{"compound": "RuTcBr6", "space_group": "P-31m", "method": "r2SCAN+rVV10", "E_form [eV/atom]": -0.49}
{"compound": "HfPt2CdSb2", "space_group": "I-42d, tetragonal", "method": "r2SCAN meta-GGA", "E_form [eV/atom]": -0.74}
{"compound": "LaTaO4", "space_group": "I4_1/amd, tetragonal", "method": "r2SCAN meta-GGA", "E_form [eV/atom]": -3.42}
{"compound": "Al2O2ClF", "space_group": "P21/m", "method": "r2SCAN+rVV10", "E_form [eV/atom]": -3.08}
{"compound": "AlVO4", "space_group": "C222_1, orthorhombic", "method": "r2SCAN+U", "E_form [eV/atom]": -2.75}
{"compound": "W2Be2Si", "space_group": "I4/mmm, tetragonal", "method": "r2SCAN meta-GGA", "E_form [eV/atom]": 0.43}
{"compound": "TaBeP", "space_group": "Pnma, orthorhombic", "method": "r2SCAN meta-GGA", "E_form [eV/atom]": -0.47}
{"compound": "Sr2SnS4", "space_group": "Ama2", "method": "r2SCAN+rVV10", "E_form [eV/atom]": -1.65}
{"compound": "Bi2O2S", "space_group": "Pnnm, orthorhombic", "method": "r2SCAN meta-GGA", "E_form [eV/atom]": -1.04}
{"compound": "SrAl2Ge2", "space_group": "I4/mmm", "method": "r2SCAN meta-GGA", "E_form [eV/atom]": -0.41}
{"compound": "GeNb2O6", "space_group": "C2/c", "method": "r2SCAN meta-GGA", "E_form [eV/atom]": -2.53}
{"compound": "Eu2MgIn", "space_group": "Fm-3m", "method": "r2SCAN meta-GGA", "E_form [eV/atom]": -0.38}